Computed values

MgZnTe2 (P-4m2) / RPBE / volume: 33.0 Å³/atom
Au3 Cu1 Mg4 Sn4 (P-43m) / PET-MAD-S 1.6 (machine-learned potential) / volume: 21.6 Å³/atom